First-principles data

We ran HSE06 on a (100)-oriented IrNiSb2Sr surface (#129) (t_film = 13.6 Å) (remark: doubtful: it includes the strain energy of another functional's geometry) and found that its surface formation energy is 0.84 J/m². When the (11-20) surface of InBiTe2 (R-3m) (4.5 Å film) is calculated with LDA (remark: doubtful: it includes the strain energy of another functional's geometry), the surface formation energy is 0.37 J/m². We ran PBEsol on a (11-20)-oriented Cr2MoN4Nb surface (#156) (t_film = 4.2 Å) and found that its surface formation energy is 2.70 J/m². We ran r2SCAN on a (100)-oriented AsSr2 surface (#139) (t_film = 9.5 Å) and found that its surface formation energy is 0.41 J/m². When a (110)-oriented cadmium fluoride surface (#136) (t_film = 18.1 Å) is calculated with SevenNet-0 (machine-learned potential), the surface formation energy is 0.37 J/m². We ran SevenNet-l3i5 (machine-learned potential) on a (010)-oriented Au3Bi2Mg8 surface (#65) (t_film = 21.9 Å) and found that its surface formation energy is 0.31 J/m². We ran PET-OMat-S (machine-learned potential) on a (100)-oriented BiNiO4 surface (#109) (t_film = 10.0 Å) and found that its surface formation energy is 0.51 J/m². We ran EAM (force field) on a (0001)-oriented Co3Fe2 surface (#166) (t_film = 4.0 Å) and found that its surface formation energy is 2.29 J/m². When a (100)-oriented Rh2Sn2Sr surface (#129) (t_film = 9.0 Å) is calculated with PBEsol, the surface formation energy is 1.07 J/m². We ran PBEsol on a (100)-oriented BLaS3 surface (#11) (t_film = 15.1 Å) and found that its surface formation energy is 0.26 J/m². We ran PBEsol on a (100)-oriented MgNiO3 surface (#62) (t_film = 10.2 Å) and found that its surface formation energy is 1.50 J/m². We ran AM05 on a (100)-oriented AsIn5P4 surface (#82) (t_film = 18.7 Å) (remark: doubtful: it includes the strain energy of another functional's geometry) and found that its surface formation energy is 0.82 J/m².